Relaxed structures from a DFT study of these cases:
- an O vacancy with added S near the interface of orthorhombic Hf0.5Zr0.5O2(100) on amorphous SiO2
- an O vacancy near the interface of orthorhombic Hf0.5Zr0.5O2(100) on amorphous SiO2

They can include metastable forms and reference structures, such as a clean host or a free molecule. Learned potentials proposed many of the starting structures, and made any amorphous part.

A periodic cell (Hf25O173SSi37Zr25, charge +2), relaxed in HSE06:
261
Lattice="11.3069 0 0 0.0483 11.343 0 0 0 25.8547" pbc="T T T"
O 9.684 7.99 0.019
O 11.194 10.267 0.067
O 6.741 1.074 0.171
O 2.869 6.008 0.157
O 4.949 7.663 0.245
O 9.31 1.884 0.276
O 0.333 6.779 0.321
O 7.265 8.853 0.271
O 4.899 4.137 0.406
O 2.449 10.929 0.384
Zr 2.424 1.836 0.942
Zr 9.116 4.122 0.933
Hf 1.09 4.966 0.91
Hf 3.559 9.298 1.042
Zr 11.295 8.595 1.194
Zr 4.648 5.847 1.274
Zr 6.835 10.703 1.268
Hf 10.465 0.608 1.431
Hf 5.925 2.787 1.35
Hf 8.231 7.406 1.403
O 4.25 1.628 1.792
O 10.911 3.726 1.841
O 8.792 10.751 1.763
O 6.584 6.217 1.875
O 1.858 8.475 1.899
O 7.695 3.345 2.425
O 2.026 3.428 2.438
O 5.339 10.116 2.421
O 0.933 1.108 2.464
O 8.89 5.625 2.596
O 9.912 7.944 2.564
O 6.491 1.044 2.741
O 3.233 5.614 2.664
O 4.158 7.955 2.679
O 11.038 10.24 2.699
O 0.721 6.173 2.946
O 5.305 4.05 3.008
O 7.497 8.69 2.984
O 3.026 10.773 3.044
O 9.802 1.646 3.105
Zr 4.605 0.532 3.601
Zr 0.268 2.868 3.593
Zr 7.059 5.136 3.631
Zr 2.421 7.343 3.599
Zr 9.268 9.712 3.708
Hf 7.961 1.836 3.998
Hf 3.439 4.1 3.998
Hf 10.316 6.318 4.001
Hf 5.656 8.614 3.962
Hf 1.268 10.902 3.975
O 3.521 2.014 4.476
O 10.364 4.267 4.527
O 5.852 6.561 4.492
O 1.29 8.822 4.534
O 8.118 11.13 4.536
O 0.531 1.308 5.034
O 5.082 10.371 5.046
O 7.322 3.585 5.055
O 2.776 5.841 5.123
O 9.594 8.114 5.057
O 1.695 3.58 5.231
O 8.486 5.848 5.228
O 6.202 1.327 5.327
O 3.975 8.104 5.303
O 10.729 10.399 5.274
O 9.193 2.056 5.749
O 4.708 4.298 5.708
O 0.206 6.563 5.721
O 6.988 8.855 5.689
O 2.494 11.12 5.726
Zr 0.095 8.653 6.25
Zr 2.328 1.829 6.253
Zr 9.135 4.109 6.271
Zr 4.6 6.362 6.265
Zr 6.864 10.918 6.255
Hf 10.384 0.663 6.577
Hf 5.899 2.927 6.626
Hf 1.391 5.168 6.635
Hf 8.146 7.446 6.566
Hf 3.67 9.71 6.617
O 6.442 6.292 7.138
O 4.16 1.804 7.194
O 10.966 4.036 7.179
O 1.92 8.643 7.2
O 8.686 10.884 7.175
O 0.842 1.173 7.595
O 9.902 7.996 7.645
O 7.654 3.477 7.709
O 3.162 5.708 7.698
O 5.433 10.279 7.69
O 11.043 10.244 7.829
O 6.543 1.211 7.946
O 2.019 3.44 7.936
O 8.806 5.726 7.851
O 4.272 8.03 7.923
O 0.782 6.343 8.344
O 7.543 8.595 8.345
O 9.801 1.803 8.405
O 5.285 4.025 8.409
O 3.097 10.906 8.355
Zr 9.219 9.781 8.831
Zr 4.762 0.725 8.883
Zr 0.205 2.944 8.91
Zr 6.969 5.264 8.903
Zr 2.495 7.466 8.886
Hf 1.234 10.914 9.088
Hf 10.229 6.467 9.172
Hf 7.962 1.96 9.296
Hf 3.473 4.13 9.323
Hf 5.747 8.7 9.277
O 5.77 6.673 9.742
O 1.32 8.864 9.814
O 10.441 4.446 9.873
O 8.242 11.276 9.935
O 3.604 2.045 9.983
O 0.642 1.301 10.117
O 9.607 8.209 10.235
O 2.79 5.893 10.268
O 5.106 10.524 10.31
O 10.708 10.467 10.349
O 7.359 3.728 10.385
O 8.474 5.989 10.4
O 6.238 1.494 10.6
O 1.67 3.589 10.601
O 3.97 8.26 10.629
O 2.312 11.041 10.944
O 0.143 6.71 11.032
O 7.003 8.999 11.006
O 9.212 2.212 11.086
O 4.714 4.352 11.056
Zr 11.283 8.784 11.396
Zr 2.218 1.689 11.453
Zr 9.084 4.28 11.479
Zr 4.5 6.415 11.558
Zr 6.907 11.039 11.646
Hf 10.095 0.505 11.696
Hf 1.198 5.252 11.821
Hf 3.767 9.991 11.788
Hf 8.17 7.523 11.854
Hf 5.986 3.068 12.057
O 6.454 6.243 12.196
O 10.913 3.926 12.482
O 0.354 1.453 12.645
O 8.556 11.201 12.609
O 3.541 0.712 12.842
O 2.925 5.81 12.792
O 9.827 8.193 12.848
S 2.102 8.556 12.892
O 8.878 5.747 12.981
O 10.959 10.275 12.985
O 6.143 1.257 13.084
O 5.304 10.335 13.107
O 1.958 3.213 13.242
O 7.607 3.709 13.193
Si 0.338 2.858 13.434
O 4.545 3.277 13.495
O 4.69 7.378 13.453
O 7.322 8.107 13.61
Si 6.204 6.99 13.705
Si 4.892 0.478 13.766
O 0.79 5.734 13.79
Si 10.221 9.242 14.042
Si 8.007 5.012 14.167
O 2.264 9.578 14.201
Si 2.259 6.051 14.344
Si 3.222 3.442 14.364
O 6.658 5.775 14.688
O 11.088 2.681 14.875
O 0.059 8.537 14.942
O 2.992 4.835 15.119
O 9.074 9.603 15.109
O 4.78 0.622 15.375
O 2.893 2.278 15.435
O 2.332 7.268 15.419
Si 1.577 8.69 15.441
O 8.921 4.881 15.477
O 0.334 0.282 16.008
Si 11.075 1.781 16.219
Si 4.116 1.769 16.368
O 5.071 3.08 16.516
O 9.4 7.346 16.47
O 9.518 1.613 16.578
Si 9.066 8.934 16.614
Si 9.435 5.756 16.766
O 1.581 9.486 16.831
O 10.858 5.098 17.176
Si 0.37 10.521 17.218
O 0.564 2.67 17.301
O 7.488 3.006 17.353
O 7.638 9.141 17.379
O 10.274 9.714 17.386
Si 6.026 3.519 17.757
O 3.662 1.334 17.86
Si 8.727 2.146 17.879
O 6.051 5.092 18.145
O 8.571 5.501 18.081
Si 11.11 3.82 18.16
O 0.574 0.059 18.542
O 8.211 0.868 18.693
O 9.755 3.093 18.703
Si 6.987 8.883 18.872
O 5.535 2.676 19.036
Si 7.289 5.77 18.989
O 7.255 7.346 19.229
O 5.388 9.023 19.192
Si 4.218 1.802 19.344
O 0.693 4.26 19.4
O 1.264 6.854 19.694
O 7.718 9.915 19.871
O 0.61 9.351 19.957
Si 0.243 10.902 20.04
Si 8.466 11.329 20.023
O 4.653 0.493 20.151
O 10.001 11.06 20.327
O 3.27 2.645 20.366
O 7.441 5.055 20.421
Si 1.168 5.401 20.404
O 3.068 8.665 20.467
Si 1.527 8.199 20.557
Si 4.666 8.764 20.64
O 2.642 5.089 20.944
O 0.972 0.387 21.16
O 7.881 0.851 21.246
O 5.077 4.313 21.209
Si 3.563 3.875 21.418
O 5.211 7.427 21.373
Si 4.659 0.139 21.736
Si 6.573 4.593 21.699
O 0.187 5.501 21.691
O 5.044 9.915 21.72
O 0.975 7.962 22.065
O 7.217 3.236 22.266
O 3.237 0.396 22.396
Si 7.197 1.642 22.433
Si 1.669 0.619 22.579
O 5.702 1.052 22.566
O 6.489 5.735 22.848
Si 0.423 6.635 22.826
Si 5.479 7 22.91
O 3.353 3.63 23.013
O 1.368 2.095 23.171
O 4.1 6.682 23.679
O 10.378 6.77 23.691
O 1.212 10.891 23.697
O 8.066 1.377 23.782
O 6.194 8.192 23.77
O 1.604 6.265 23.852
Si 2.491 2.825 24.119
Si 2.827 6.954 24.664
O 3.298 1.73 24.977
O 2.67 8.477 25.183
Si 7.933 1.901 25.274
Si 10.183 6.448 25.275
Si 5.892 8.677 25.258
Si 1.138 11.094 25.275
O 1.862 3.572 25.478
O 10.677 4.799 25.52
O 7.45 3.403 25.645
O 5.221 10.102 25.645
O 0.593 1.218 25.8
O 8.643 5.902 25.841

A periodic cell (Hf25O173SSi37Zr25, charge +1, net moment 1 μB), relaxed in HSE06:
261
Lattice="11.3069 0 0 0.0483 11.343 0 0 0 25.8547" pbc="T T T"
O 9.685 7.989 0.023
O 11.197 10.26 0.058
O 6.738 1.071 0.184
O 2.879 6 0.177
O 4.955 7.647 0.246
O 9.306 1.899 0.304
O 0.337 6.782 0.333
O 7.265 8.851 0.267
O 4.893 4.138 0.42
O 2.448 10.919 0.387
Hf 1.087 4.968 0.933
Zr 2.41 1.836 0.958
Zr 9.108 4.133 0.956
Hf 3.554 9.282 1.041
Zr 11.285 8.599 1.207
Zr 4.644 5.841 1.31
Zr 6.823 10.695 1.284
Hf 10.458 0.608 1.441
Hf 5.912 2.789 1.371
Hf 8.223 7.405 1.409
O 4.234 1.631 1.804
O 8.781 10.755 1.763
O 10.903 3.728 1.852
O 6.584 6.213 1.885
O 1.852 8.473 1.897
O 7.681 3.344 2.443
O 2.011 3.424 2.448
O 5.315 10.114 2.426
O 0.92 1.108 2.47
O 8.881 5.625 2.599
O 9.895 7.946 2.57
O 3.208 5.609 2.682
O 4.147 7.942 2.672
O 11.023 10.241 2.699
O 6.471 1.042 2.752
O 5.285 4.06 3.016
O 0.703 6.174 2.954
O 7.475 8.701 2.974
O 9.786 1.641 3.115
O 3.007 10.776 3.063
Zr 4.586 0.532 3.619
Zr 0.248 2.867 3.614
Zr 2.409 7.346 3.616
Zr 7.048 5.135 3.655
Zr 9.251 9.715 3.721
Hf 7.943 1.831 4.02
Hf 3.419 4.099 4.026
Hf 10.3 6.318 4.019
Hf 5.636 8.613 3.972
Hf 1.248 10.9 3.99
O 3.505 2.012 4.492
O 10.339 4.263 4.532
O 5.827 6.56 4.493
O 1.252 8.816 4.525
O 8.086 11.123 4.54
O 0.509 1.306 5.043
O 7.293 3.58 5.068
O 2.747 5.841 5.14
O 9.563 8.114 5.061
O 5.054 10.371 5.06
O 1.676 3.573 5.244
O 8.464 5.845 5.229
O 6.178 1.321 5.343
O 3.945 8.106 5.287
O 10.702 10.4 5.271
O 4.677 4.293 5.726
O 0.176 6.555 5.732
O 6.954 8.852 5.686
O 2.461 11.113 5.742
O 9.169 2.052 5.759
Zr 2.308 1.824 6.284
Zr 9.099 4.105 6.292
Zr 4.566 6.369 6.285
Zr 0.063 8.651 6.264
Zr 6.828 10.917 6.28
Hf 10.367 0.659 6.593
Hf 8.105 7.443 6.585
Hf 3.643 9.705 6.631
Hf 5.852 2.91 6.662
Hf 1.361 5.161 6.66
O 6.409 6.271 7.133
O 4.123 1.78 7.223
O 10.937 4.02 7.18
O 1.907 8.608 7.166
O 8.66 10.884 7.163
O 0.82 1.167 7.61
O 9.87 7.985 7.643
O 7.616 3.464 7.721
O 3.136 5.703 7.72
O 5.4 10.279 7.72
O 8.756 5.714 7.847
O 11.021 10.242 7.812
O 4.256 8.021 7.894
O 6.502 1.199 7.971
O 1.985 3.436 7.959
O 7.498 8.599 8.332
O 9.773 1.778 8.421
O 5.238 4.004 8.429
O 0.753 6.316 8.35
O 3.062 10.871 8.384
Zr 9.17 9.783 8.824
Zr 0.172 2.925 8.937
Zr 6.918 5.261 8.924
Zr 2.482 7.47 8.883
Zr 4.734 0.688 8.963
Hf 1.205 10.889 9.117
Hf 10.194 6.432 9.168
Hf 7.925 1.962 9.317
Hf 5.686 8.736 9.319
Hf 3.427 4.109 9.369
O 5.706 6.669 9.726
O 1.208 8.827 9.705
O 10.326 4.384 9.825
O 8.199 11.282 9.928
O 3.543 2.023 10.019
O 0.634 1.28 10.132
O 9.549 8.197 10.215
O 2.736 5.9 10.301
O 10.649 10.47 10.306
O 7.318 3.731 10.4
O 8.418 5.99 10.402
O 5.043 10.524 10.392
O 6.191 1.498 10.603
O 3.938 8.285 10.566
O 1.626 3.596 10.653
O 11.292 6.594 11.011
O 6.987 8.993 10.984
O 2.239 10.941 11.044
O 9.16 2.222 11.118
O 4.686 4.361 11.055
Zr 11.225 8.761 11.329
Zr 2.181 1.625 11.508
Zr 9.054 4.294 11.488
Zr 4.441 6.457 11.534
Hf 10.037 0.488 11.68
Zr 6.827 11.027 11.657
Hf 1.219 5.295 11.878
Hf 8.178 7.545 11.854
Hf 5.934 3.077 12.069
Hf 3.614 9.85 12.075
O 6.402 6.328 12.181
O 10.887 3.973 12.508
S 1.951 8.098 12.518
O 0.277 1.477 12.645
O 8.52 11.159 12.59
O 3.541 0.724 12.871
O 3.065 5.624 12.897
O 9.859 8.184 12.865
O 10.978 10.286 12.897
O 8.814 5.786 12.986
O 6.144 1.278 13.09
O 7.51 3.777 13.209
O 5.332 10.357 13.155
O 1.917 3.174 13.292
O 4.668 7.627 13.303
Si 0.285 2.873 13.449
O 4.512 3.251 13.529
Si 6.151 7.137 13.645
O 7.325 8.195 13.589
Si 4.9 0.497 13.784
O 0.85 5.707 13.85
Si 10.341 9.255 14.011
O 2.658 9.703 14.012
Si 7.892 5.097 14.157
Si 3.187 3.426 14.396
Si 2.333 6.01 14.384
O 6.552 5.91 14.653
O 0.291 8.677 14.831
O 11.027 2.678 14.895
O 9.226 9.596 15.126
O 2.96 4.782 15.234
Si 1.877 8.829 15.154
O 2.523 7.339 15.277
O 4.827 0.651 15.397
O 2.887 2.247 15.467
O 8.799 4.939 15.473
O 0.375 0.29 15.978
Si 11.059 1.752 16.224
Si 4.137 1.782 16.378
O 9.534 7.336 16.438
O 5.063 3.119 16.525
O 9.513 1.542 16.628
Si 9.253 8.928 16.626
O 1.853 9.564 16.607
Si 9.447 5.752 16.733
O 10.841 5.018 17.1
Si 0.605 10.472 17.12
O 0.543 2.616 17.333
O 7.495 3.048 17.311
O 7.842 9.145 17.44
O 10.523 9.643 17.361
Si 6.038 3.564 17.742
O 3.711 1.343 17.877
Si 8.693 2.153 17.876
Si 11.09 3.795 18.148
O 6.092 5.139 18.133
O 8.621 5.55 18.086
O 0.946 11.261 18.491
O 8.068 0.943 18.726
O 9.728 3.09 18.706
Si 7.115 8.904 18.905
O 5.558 2.736 19.039
Si 7.333 5.792 18.992
O 5.503 9.054 19.199
Si 4.267 1.822 19.348
O 7.328 7.362 19.283
O 0.664 4.286 19.378
O 1.289 6.862 19.7
O 7.84 9.935 19.916
Si 8.488 0.043 19.996
Si 0.358 10.907 19.959
O 10.117 11.245 20.025
O 0.567 9.329 20.075
O 4.728 0.518 20.15
O 3.3 2.634 20.379
O 7.458 5.043 20.41
Si 1.17 5.404 20.394
O 3.106 8.688 20.395
Si 1.571 8.198 20.572
Si 4.709 8.773 20.61
O 2.639 5.064 20.932
O 1.021 0.381 21.14
O 5.086 4.318 21.228
O 8.062 0.83 21.316
Si 3.572 3.869 21.43
O 5.211 7.428 21.365
Si 4.705 0.143 21.728
Si 6.593 4.586 21.691
O 0.197 5.505 21.689
O 5.058 9.914 21.709
O 1.103 7.917 22.102
O 7.248 3.225 22.238
O 3.285 0.419 22.391
Si 7.274 1.633 22.436
O 5.787 1.02 22.545
Si 1.707 0.619 22.567
O 6.512 5.739 22.832
Si 0.468 6.613 22.843
Si 5.484 6.994 22.902
O 3.36 3.631 23.025
O 1.386 2.092 23.161
O 4.111 6.657 23.672
O 10.418 6.779 23.699
O 1.246 10.896 23.691
O 8.099 1.401 23.814
O 6.188 8.188 23.767
O 1.624 6.202 23.881
Si 2.492 2.825 24.132
Si 2.845 6.926 24.673
O 3.295 1.728 24.989
O 2.683 8.456 25.172
Si 7.93 1.91 25.305
Si 10.192 6.451 25.283
Si 5.89 8.667 25.261
Si 1.142 11.092 25.273
O 1.856 3.57 25.488
O 10.676 4.802 25.535
O 5.216 10.092 25.647
O 7.439 3.41 25.667
O 0.589 1.213 25.799
O 8.644 5.906 25.839

A periodic cell (Hf25O173SSi37Zr25), relaxed in HSE06:
261
Lattice="11.3069 0 0 0.0483 11.343 0 0 0 25.8547" pbc="T T T"
O 9.691 7.987 0.023
O 11.203 10.256 0.058
O 6.744 1.068 0.184
O 2.886 6 0.174
O 4.96 7.645 0.245
O 9.313 1.898 0.298
O 0.348 6.786 0.329
O 7.271 8.852 0.261
O 4.901 4.142 0.416
O 2.452 10.921 0.386
Zr 2.409 1.838 0.966
Zr 9.112 4.133 0.963
Hf 1.094 4.975 0.954
Hf 3.559 9.288 1.055
Zr 11.29 8.598 1.214
Zr 4.647 5.841 1.318
Zr 6.829 10.692 1.291
Hf 10.46 0.609 1.447
Hf 5.912 2.789 1.374
Hf 8.226 7.404 1.41
O 4.235 1.63 1.798
O 8.786 10.758 1.758
O 10.907 3.723 1.853
O 6.59 6.212 1.881
O 1.857 8.47 1.893
O 7.682 3.341 2.441
O 2.011 3.42 2.447
O 5.31 10.107 2.417
O 0.924 1.105 2.469
O 8.884 5.623 2.596
O 9.896 7.944 2.57
O 3.199 5.602 2.675
O 4.149 7.932 2.667
O 11.024 10.241 2.697
O 6.469 1.038 2.751
O 0.7 6.17 2.946
O 5.285 4.064 3.008
O 7.476 8.709 2.961
O 9.787 1.64 3.113
O 3.008 10.768 3.052
Zr 4.586 0.528 3.624
Zr 0.249 2.865 3.625
Zr 2.414 7.343 3.625
Zr 7.051 5.134 3.663
Zr 9.257 9.712 3.731
Hf 7.943 1.828 4.027
Hf 3.421 4.097 4.032
Hf 10.3 6.315 4.027
Hf 5.641 8.61 3.973
Hf 1.249 10.897 3.995
O 3.506 2.01 4.481
O 10.339 4.261 4.528
O 5.83 6.557 4.483
O 1.249 8.812 4.514
O 8.089 11.12 4.532
O 0.508 1.303 5.04
O 5.056 10.366 5.046
O 7.293 3.577 5.065
O 2.747 5.838 5.133
O 9.563 8.111 5.058
O 1.678 3.571 5.241
O 8.467 5.841 5.225
O 6.182 1.316 5.341
O 3.944 8.102 5.273
O 10.708 10.396 5.269
O 4.679 4.288 5.722
O 0.18 6.551 5.728
O 6.957 8.847 5.67
O 2.465 11.111 5.733
O 9.169 2.047 5.757
Zr 2.307 1.822 6.294
Zr 9.097 4.1 6.304
Zr 4.559 6.37 6.295
Zr 0.066 8.649 6.275
Zr 6.832 10.913 6.288
Hf 10.368 0.656 6.607
Hf 8.101 7.442 6.593
Hf 3.641 9.7 6.63
Hf 5.848 2.902 6.671
Hf 1.36 5.159 6.672
O 6.403 6.266 7.124
O 1.914 8.589 7.145
O 4.123 1.77 7.21
O 10.939 4.011 7.173
O 8.664 10.873 7.157
O 0.826 1.16 7.609
O 9.874 7.978 7.635
O 7.616 3.455 7.719
O 3.134 5.702 7.71
O 5.395 10.273 7.69
O 8.741 5.709 7.836
O 11.023 10.242 7.808
O 4.259 8.015 7.876
O 6.51 1.189 7.971
O 1.987 3.426 7.951
O 7.5 8.599 8.317
O 9.778 1.764 8.419
O 5.232 3.984 8.428
O 0.75 6.296 8.358
O 3.061 10.851 8.386
Zr 9.178 9.775 8.838
Zr 6.901 5.258 8.935
Zr 2.494 7.468 8.9
Zr 4.744 0.672 8.975
Zr 0.181 2.911 8.951
Hf 1.211 10.858 9.139
Hf 10.184 6.412 9.162
Hf 7.932 1.964 9.329
Hf 5.678 8.738 9.323
Hf 3.421 4.078 9.387
O 1.167 8.802 9.64
O 5.681 6.652 9.712
O 10.268 4.341 9.781
O 8.23 11.291 9.933
O 3.532 1.995 10.028
O 0.645 1.255 10.129
O 9.551 8.186 10.205
O 2.741 5.864 10.274
O 10.659 10.442 10.309
O 5.116 10.522 10.328
O 7.315 3.731 10.405
O 8.388 5.99 10.394
O 3.932 8.294 10.537
O 6.192 1.501 10.598
O 1.609 3.594 10.65
O 11.166 6.499 11.015
O 7.008 8.986 10.961
O 9.156 2.222 11.132
O 4.677 4.349 11.056
O 2.221 10.871 11.105
Zr 11.257 8.707 11.332
Zr 2.176 1.575 11.527
Zr 9.063 4.302 11.483
Zr 4.388 6.48 11.52
Zr 6.804 11.014 11.649
Hf 10.022 0.462 11.671
Hf 8.193 7.554 11.846
Hf 1.233 5.341 11.9
Hf 5.922 3.079 12.071
O 6.358 6.385 12.167
Hf 3.519 9.752 12.308
S 1.898 7.869 12.412
O 10.881 3.988 12.509
O 0.263 1.484 12.632
O 8.509 11.136 12.581
O 3.534 0.728 12.894
O 9.872 8.181 12.874
O 10.993 10.286 12.883
O 3.141 5.57 12.956
O 8.78 5.805 12.984
O 6.146 1.277 13.083
O 7.467 3.809 13.219
O 4.647 7.753 13.25
O 5.338 10.366 13.156
O 1.923 3.159 13.291
Si 0.288 2.882 13.434
O 4.523 3.235 13.553
Si 6.122 7.217 13.607
O 7.323 8.242 13.569
Si 4.902 0.505 13.787
O 0.878 5.646 13.891
Si 10.377 9.258 14.005
Si 7.832 5.141 14.145
O 2.769 9.815 14.173
Si 3.186 3.444 14.396
Si 2.358 6.016 14.403
O 6.5 5.984 14.629
O 0.339 8.721 14.829
O 11.036 2.67 14.885
O 9.253 9.595 15.121
Si 1.929 8.866 15.169
O 2.965 4.781 15.273
O 2.551 7.357 15.278
O 4.853 0.67 15.404
O 2.892 2.257 15.472
O 8.726 4.976 15.476
O 0.384 0.281 15.989
Si 11.075 1.748 16.212
Si 4.144 1.794 16.372
O 9.539 7.343 16.443
O 5.072 3.129 16.537
O 9.525 1.547 16.623
Si 9.256 8.935 16.619
Si 9.427 5.759 16.722
O 1.838 9.528 16.671
O 10.817 5.002 17.064
Si 0.602 10.463 17.133
O 0.55 2.618 17.326
O 7.506 3.052 17.321
O 7.836 9.145 17.429
O 10.503 9.656 17.382
Si 6.048 3.567 17.748
O 3.722 1.353 17.878
Si 8.707 2.152 17.871
Si 11.09 3.799 18.127
O 6.102 5.143 18.139
O 8.634 5.561 18.099
O 0.924 11.276 18.501
O 8.083 0.94 18.72
O 9.739 3.088 18.706
Si 7.114 8.908 18.894
Si 7.34 5.798 18.996
O 5.57 2.743 19.05
O 5.502 9.06 19.196
Si 4.275 1.829 19.346
O 7.325 7.369 19.285
O 0.66 4.315 19.352
O 1.298 6.877 19.7
O 7.839 9.937 19.909
Si 8.484 0.045 19.997
Si 0.353 10.919 19.97
O 0.569 9.342 20.089
O 10.11 11.245 20.066
O 4.732 0.525 20.153
O 3.307 2.639 20.381
O 7.462 5.053 20.417
Si 1.17 5.416 20.383
O 3.11 8.702 20.404
Si 1.575 8.211 20.578
Si 4.714 8.783 20.611
O 2.636 5.065 20.924
O 1.02 0.397 21.146
O 5.084 4.332 21.232
O 8.034 0.836 21.309
Si 3.571 3.875 21.432
O 5.215 7.437 21.365
Si 4.704 0.152 21.73
Si 6.592 4.596 21.694
O 0.199 5.514 21.681
O 5.069 9.924 21.708
O 1.106 7.921 22.105
O 7.243 3.233 22.241
O 3.282 0.418 22.39
Si 7.266 1.641 22.44
Si 1.706 0.627 22.574
O 5.776 1.034 22.554
O 6.516 5.749 22.833
Si 0.474 6.614 22.844
Si 5.486 7.002 22.903
O 3.356 3.637 23.026
O 1.387 2.101 23.165
O 4.112 6.66 23.669
O 10.424 6.774 23.699
O 1.246 10.902 23.693
O 8.098 1.406 23.811
O 6.188 8.197 23.766
O 1.633 6.203 23.875
Si 2.493 2.832 24.14
Si 2.85 6.93 24.677
O 3.296 1.731 24.988
O 2.691 8.46 25.169
Si 7.933 1.91 25.308
Si 10.2 6.449 25.288
Si 5.892 8.67 25.264
Si 1.145 11.092 25.278
O 1.859 3.574 25.495
O 10.684 4.805 25.544
O 5.219 10.094 25.646
O 7.443 3.409 25.665
O 0.591 1.213 25.799
O 8.65 5.904 25.836
